1. MgPd12In3 in P4/mmm: r2SCAN mean imaginary part of the interband dielectric function from 800 to 2500 nm 32
2. rhombohedral Ca3GeBr8 in R-3m: r2SCAN+rVV10 shifted to the HSE06 gap ordinary-ray index of refraction at a wavelength of 589 nm 2.02, n (E ∥ c, λ = 589 nm) 1.96
3. orthorhombic V(OH)F in P212121: r2SCAN+U separation of the two highest valence bands in the VBM spin channel 0.00 eV
4. orthorhombic Y-Au-Sn compound Y3Au4Sn4 in Immm: r2SCAN interband ε_2 at 3 eV 20, interband ε_2 at 5 eV 6.9
5. Mn2SnO4 in Pbam: r2SCAN+U calculated direct gap E_g^dir 1.09 eV, calculated E_g^SOC 1.10 eV
6. NiInIO6 in P42nm: r2SCAN m_h (∥ ab) 25 m_e, hole effective mass along [001] 13 m_e
7. orthorhombic Y-Ni-Ir compound YNiIr in Imma: r2SCAN rigidity modulus 65.1 GPa, Young's modulus (Y) 173 GPa, ν 0.33, density 11.5 g/cc, bulk modulus B 171 GPa, universal anisotropic index 0.25
8. orthorhombic Ir-Ag-Zn compound IrAgZn6 in Pmm2: r2SCAN atomic volume 14.2 Å³ per atom